First-principles data

Compound, Symmetry, System, Theory, Average nearest-neighbor distance [Å], d_min(Sr–first shell) [Å], Longest Sr–neighbour distance in the first coordination sphere [Å]
SrO2, Cmcm, "+2% biaxial strain in the (001) plane, other dimensions held", r²SCAN, 1.856, 2.563, 2.580